Within LDA, CdHgO2 (space group P4/mmm) is found to have an electronic density of states near the Fermi level (within about 0.4 eV) of 0.180 states/eV per atom, a highest zone-center phonon frequency of the computed cell of 391.4 1/cm and an energy relative to the composition-weighted average of CdO and HgO in their Fm-3m forms of 0.535 meV per atom. tetragonal CaAu2Ag2 (space group I4/mmm) was studied in HSE06 (remark: doubtful: it includes the strain energy of another functional's geometry), where its ΔE_f equals -0.34 eV atom⁻¹.